crystal & system & method & remark & shortest bond from adsorbate P to surface Al [Å] & maximum adsorption-induced P–H bond length change [Å] \\
\hline
PH3/F-covered AlN(0001), 3 F per 4 top Al & undissociated, 1.00 molecules/nm² & r2SCAN+rVV10 & the slab has an unscreened polarization field; a bond of the surface opens & 2.45 & -0.019 \\